{"formula": "tetragonal Ag₂CdSnTe₄", "sg": "I4̄2m", "xc": "r2SCAN with spin–orbit coupling", "remark": "The undoped crystal's own electrons and holes change the coefficient by 10 μV/K or more up to 10¹⁹ per cm³ at 300 K, up to 10¹⁹ at 600 K and up to 10²⁰ at 900 K, and the second set's often at heavier doping and lower temperature too. Those values, of which some even have their sign reversed, hang on the gap, and on giving electrons and holes the same relaxation time. r2SCAN usually makes a gap too narrow. HSE06 gives these bands a gap of 0.38 eV", "undoped carriers of each sign (300 K) [per cm³]": 5e+17, "undoped carriers of each sign (600 K) [per cm³]": 4.3e+18, "undoped carriers of each sign (900 K) [per cm³]": 1.6e+19}